Calculated properties

Within DFT (r2SCAN), Nb1 Ni1 O4 [P-1, no. 2] is found to have a bulk modulus of 179 GPa. Within r2SCAN+U, Li2 Ni1 O3 [C2/c, no. 15] is found to have a density of 4.24 g/cm³ and an energy above competing phases of -43 meV/atom. As1 Ir2 Rh2 Si3 [P2<sub>1</sub>/c, no. 14] was studied in DFT (r2SCAN), where its energy of formation equals -0.73 eV/atom. Within DFT (r2SCAN), C1 Cu1 La47 Ni15 [Cm, no. 8] is found to have an energy of formation of -0.14 eV/atom. Ga4 Sc1 Ti1 [I-4m2, no. 119] was studied in DFT (r2SCAN), where its energy of formation equals -0.52 eV/atom. Within vdW-DF-cx, K2Sr8Te9 [R-3m] is found to have a density of 4.55 g/cm³ and an energy above competing phases of 41 meV/atom. Nb4CoGa [Cmmm] was studied in DFT (r2SCAN), where its energy of formation equals -0.20 eV/atom. Within hybrid DFT (HSE06), Be1 Co1 O4 Rh1 [Pnma, no. 62] is found to have a theoretical band gap of 3.00 eV. Br4 Ge2 Se4 Si1 [P222<sub>1</sub>, no. 17] was studied in r2SCAN+rVV10, where its bulk modulus equals 11 GPa. Within DFT (r2SCAN), Be3 Ga7 Ir10 [P4mm, no. 99] is found to have a bulk modulus of 257 GPa. Within DFT (r2SCAN), Ge1 Mg1 N4 Sn1 Zn1 [Pc, no. 7] is found to have a density of 5.56 g/cm³, an energy above competing phases of 7 meV/atom and a cohesive energy of 4.10 eV/atom. Within DFT (r2SCAN), the (101) surface of Ba5Ni2Bi [I4/mcm] (remark: perhaps lowered by a distortion) is found to have a surface energy of 0.38 J/m2. Within DFT (r2SCAN), B2 Co3 Zn1 [P6/mmm, no. 191] is found to have a volume of 9.7 Å³/atom. Ba3 C3 Co1 N3 [P6<sub>3</sub>/m, no. 176] was studied in DFT (r2SCAN), where its net moment equals 0.00 μB/atom. In9 Se8 [P-6m2, no. 187] was studied in r2SCAN+rVV10, where its shear modulus equals 8 GPa and its Young's modulus equals 20 GPa. Within DFT (r2SCAN), a (011)-oriented S1 Sc1 Se1 surface [P-1, no. 2] is found to have a surface energy of 0.23 J/m2. Within hybrid DFT (HSE06), BaSrCaH4Cl2 [P4/nmm] is found to have a theoretical least direct gap of 2.68 eV and a theoretical band gap with spin-orbit coupling of 2.58 eV. Mg1 O6 Ti3 [R3, no. 146] was studied in hybrid DFT (HSE06), where its theoretical least direct gap equals 0.61 eV. Within r2SCAN+rVV10, YBi3S6 [R-3m] is found to have a static permittivity that screens a point charge of 26.7. Within DFT (r2SCAN), Pt8Be [I4/mmm] is found to have a shear modulus of 78 GPa and a Young's modulus of 212 GPa. Within DFT (r2SCAN), Pb1 Pt3 Sn5 [Imm2, no. 44] is found to have a volume of 23.2 Å³/atom. Hg1 Mg24 O32 Zn7 [P-42m, no. 111] was studied in HSEsol, where its theoretical band gap with spin-orbit coupling equals 2.73 eV, its density equals 4.85 g/cm³ and its energy above competing phases equals 49 meV/atom. Within r2SCAN+U+rVV10, Cu1 Mo1 O4 [C2/m, no. 12] is found to have a net moment of 0.00 μB/atom. Within DFT (r2SCAN), Pd5 Ta1 Te2 [I4/mmm, no. 139] is found to have a volume of 19.8 Å³/atom.